{"formula": "VMo2WTe8", "sg": "No. 187", "case": "neutral interstitial Mo (Mo_{i}), 36 atoms per supercell", "xc": "r²SCAN+rVV10", "largest shift of a host atom [Å]": 0.376}
{"formula": "SnIn3Cu4", "sg": "No. 25", "case": "Ga on the In site (Ga_{In}) (site 2 of 3), substitution level 1/12", "xc": "r²SCAN+SOC", "density of states within about 0.4 eV of the Fermi level [states/eV per atom]": 0.287}
{"formula": "AuAgSb", "sg": "F-43m", "case": "neutral Sb vacancy, 24-atom cell", "xc": "r²SCAN+SOC", "density of states within about 0.4 eV of the Fermi level [states/eV per atom]": 0.359}
{"formula": "La2PdAs2", "sg": "P63/mmc", "xc": "OFR2", "density of states within about 0.4 eV of the Fermi level [states/eV per atom]": 0.236}
{"formula": "ZnCa3Sr", "sg": "No. 8", "case": "(010) slab, thickness t = 4.1 Å", "xc": "HSE12s", "remark": "doubtful: it includes the strain energy of another functional's geometry", "surface energy [J/m²]": 0.48}
{"formula": "Ag4Au3Mg2", "sg": "No. 12", "xc": "GGA-PBEsol", "density of states within about 0.4 eV of the Fermi level [states/eV per atom]": 0.270}
{"formula": "L-Mg2NF", "case": "P on the N site (P_{N}), substitution level 1/10", "xc": "HSE06", "lattice constant a [Å]": 4.235, "lattice constant c [Å]": 10.25, "mean distance from the doped site to its 6 nearest neighbours [Å]": 2.389, "change in volume per atom [%]": 5.194}
{"formula": "In2GaTeSe2", "sg": "Cm", "xc": "HSE06+D3", "mean spacing of the layers [Å]": 8.704}
{"formula": "Hf2N", "sg": "Pnnm", "case": "(001) surface, 6.4 Å film", "xc": "HSE06", "density of states within about 0.2 eV of the Fermi level [states/eV per atom]": 0.557}
{"formula": "AlAg4Sc5", "sg": "No. 123", "case": "neutral missing Ag atom (v_{Ag}) (14-fold site), 40-site supercell, all Δμ = 0 relative to the elemental phases", "xc": "GGA-PBEsol", "formation energy [eV]": 1.56}
{"formula": "MnP-type PdGe", "sg": "Pnma", "case": "(110) surface, 4.5 Å film", "xc": "PET-OMAD-S (machine-learned potential)", "surface energy [J/m²]": 1.30}
{"formula": "Ga2WHf2", "sg": "No. 127", "case": "(100) slab, thickness t = 10.3 Å", "xc": "GGA-PBEsol", "work function [eV]": 4.14}
{"formula": "Ga2In5As7", "sg": "No. 160", "case": "neutral missing In atom (v_{In}) (site 2 of 5), 42-site supercell, all Δμ = 0 relative to the elemental phases", "xc": "r²SCAN", "formation energy [eV]": 3.65}
{"formula": "ordered Cs0.5Rb0.5Au", "sg": "No. 38", "xc": "PET-OMat-S (machine-learned potential)", "remark": "without LO-TO splitting", "highest zone-center phonon [cm⁻¹]": 72}
{"formula": "Sc6Ir5Pt", "sg": "Cmmm", "case": "(010) surface, 13.3 Å film", "xc": "GGA-PBEsol", "work function [eV]": 4.05}
{"formula": "Zr3HfO", "sg": "No. 166", "case": "Cl on the O site (Cl_{O}), substitution level 1/7", "xc": "r²SCAN+D3(BJ)", "density of states within about 0.4 eV of the Fermi level [states/eV per atom]": 0.723}
{"formula": "dicalcium aluminate", "sg": "No. 46", "case": "Zr on the Ca site (Zr_{Ca}), substitution level 1/8", "xc": "GGA-PBEsol", "net spin moment of the cell [μB]": 1.926, "largest spin moment on one atom [μB]": 0.614}
{"formula": "TaHfC2", "sg": "No. 129", "case": "(101) slab, thickness t = 9.0 Å", "xc": "HSE06", "computed band gap [eV]": 0.00}
{"formula": "BiSn2Au", "sg": "No. 160", "case": "(11-20) slab, thickness t = 4.3 Å", "xc": "r²SCAN", "computed band gap [eV]": 0.00}
{"formula": "Nb5MoC6", "sg": "P-62m", "xc": "r²SCAN", "transverse speed of sound in a polycrystal [km/s]": 3.891, "elastic Debye temperature [K]": 577.1}
{"formula": "Ti2ZrGeO8", "sg": "No. 8", "case": "neutral interstitial Ti (Ti_{i}), 36-site supercell, all Δμ = 0 relative to the elemental phases", "xc": "MACE-MPA-0 (machine-learned potential)", "formation energy [eV]": -0.68}
{"formula": "TaRb2F2Br4", "sg": "No. 12", "case": "(110) slab, thickness t = 17.8 Å", "xc": "HSE03+SOC", "work function [eV]": 3.81}
{"formula": "MgSr2Ba", "sg": "No. 12", "case": "neutral C interstitial defect (C_{i}), 32 atoms per supercell", "xc": "GGA-PBEsol", "density of states within about 0.4 eV of the Fermi level [states/eV per atom]": 1.148}
{"formula": "beta-copper iodide", "sg": "No. 164", "case": "Te on the I site (Te_{I}), substitution level 1/18", "xc": "r²SCAN+D3(BJ)", "net spin moment of the cell [μB]": 1, "largest spin moment on one atom [μB]": 0.152}